Computed values

BaGeF6 [R-3m], +0.8% biaxial strain in the (0001) plane
functional: GGA-PBE
remark: without LO-TO splitting
highest Γ-point phonon frequency: 592 1/cm